Br2 Cl4 Rb2 Ti1 [I4/mmm, No. 139], (100) slab, 7.1 Å slab; r²SCAN+D3(BJ)-ATM; IP 7.1 eV
Cd2 Hg1 Se1 Te2 [Cm, No. 8], (010) slab, 6.8 Å slab; N12-SX; IP 5.5 eV
KICl2 [P63/mmc], (11-20) surface, 12.5 Å film; DFT-HSE06; IP 6.6 eV
O5 Ta1 V1 [P4/n, No. 85], (100) slab, 13.6 Å slab; WC; IP 7.4 eV
Ac1 H1 O1 [F-43m, No. 216], (110) slab, 4.1 Å slab; DFT-PBEsol; IP 4.1 eV
Cd1 S2 Se3 Zn4 [R3m, No. 160], (11-20) slab, 6.0 Å slab; DFT-r2SCAN; IP 6.0 eV
Hg2 Se1 Te1 [Pmn21, No. 31], (100) slab, 4.5 Å slab; DFT-PBEsol; IP 5.2 eV
Ag2 Ca1 S2 [P-3m1, No. 164], (11-20) slab, 6.2 Å slab; DFT (LDA); IP 5.1 eV
TaTe4I [P-1], sheet, 1 layer; r²SCAN+D3(BJ); IP 5.3 eV
hexagonal diamond silicon [P63/mmc, No. 194], (10-11) slab, 10.3 Å slab, dangling bonds saturated with H; DFT-HSE06; IP 5.0 eV
K1 Sb1 Sr1 [P63/mmc, No. 194], (10-10) slab, 10.0 Å slab; r²SCAN+D3(BJ)-ATM+SOC; IP 3.6 eV
scandium thiophosphate (ScPS4), atomically thin sheet; r²SCAN+D3(BJ)-ATM; IP 6.8 eV
Ag2 Cr2 S6 Si1 [C2/m, No. 12], (010) slab, 10.2 Å slab; DFT-r2SCAN (remark: not the ground state); IP 5.4 eV
CaCu2S2 [P-3m1], (11-20) surface, 3.8 Å film; DFT-r2SCAN; IP 4.1 eV
Ag1 Rb1 S3 [C2/c, No. 15], (001) slab, 3.5 Å slab; DFT-r2SCAN; IP 5.0 eV
WTiSi2C4 [P3m1], (11-20) surface, 6.3 Å film; DFT-HSE06; IP 4.5 eV
CdCl2-type magnesium chloride, atomically thin sheet, 4-layer-thick film; r²SCAN+D3(BJ); IP 8.4 eV
Cd2 Hg1 Te3 [Imm2, No. 44], (010) slab, 13.8 Å slab; DFT-PBEsol; IP 5.0 eV
In1 Sb1 Se1 [Cm, No. 8], atomically thin sheet, 2-layer-thick film; r²SCAN+D3(BJ) (remark: doubtful); IP 4.9 eV
S4 Se2 Sn1 W2, atomically thin sheet; DFT (LDA) (remark: doubtful); IP 5.6 eV
Al1 As1 S1 Si1, Ga substituting for Al (Ga(Al)) in a sheet, 1 in every 12 substituted; DFT (LDA) (remark: doubtful); IP 5.8 eV
Ag2 Al1 B1 O4 [I-4, No. 82], (100) slab, 7.2 Å slab; HSE12s; IP 6.4 eV
Au2 Br1 I1, Cl substituting for I (Cl(I)) in a sheet, 1 in every 9 substituted; DFT-r2SCAN (remark: doubtful); IP 5.1 eV
La1 Rb1 Se2 [R-3m, No. 166], (11-20) slab, 4.4 Å slab; optB88-vdW; IP 4.8 eV